* sapphire (Al₂O₃), complex formed by a hydrogen interstitial and a hafnium dopant on an aluminum site, charge -2, C1 symmetry, local vibrational mode: the highest of 3, an asymmetric Al-H-Hf stretch: r²SCAN share of the mode's kinetic energy (on the defect's H) 0.98, angle of the motion from the c axis (for the defect's H) 81 degrees
* monoclinic HfO₂, complex formed by a calcium dopant on a hafnium site and a carbon dopant on an oxygen site, charge +2, at a 3-fold site of O, C1 symmetry, local vibrational mode: the 2nd highest of 2, mainly a stretch of O-C: r²SCAN share of the mode's kinetic energy (on the defect's C) 0.65, share of the mode's kinetic energy (on an O 1.33 Å from the defect's C) 0.33